DFT results

PET-OMat-S (machine-learned potential) run on Sc4PdCu2Ga in R-3m finished: frequency of the lowest Γ-point optical mode (negative values denote imaginary frequencies) = 62.69 1/cm
DFT-PBEsol run on Ta2Ir2AlSb in I-42d finished: frequency of the lowest Γ-point optical mode (negative values denote imaginary frequencies) = 107.9 1/cm